tetragonal Ca2Pd4SbAs3 (space group No. 115)
functional: DFT-r2SCAN
permittivity at 633 nm (ε1): -7.5
permittivity at 633 nm (ε2): 8.6

NaNpSn2Cl8 (space group P-1)
functional: r²SCAN+U
volume: 30.3 Å³ per atom

orthorhombic MgPdPtCu (space group No. 47)
functional: DFT-r2SCAN
volume: 14.3 Å³ per atom

orthorhombic Sc3MnC4 (space group No. 71)
functional: DFT-HSE06
calculated band gap: 0.00 eV